[r2SCAN+SOC] BaCdIn3 [No. 119], +2% strain along [100], no Poisson relaxation: calculated band gap = 0.00 eV
[r2SCAN meta-GGA] CsSrCl3 [No. 127]: calculated band gap = 5.92 eV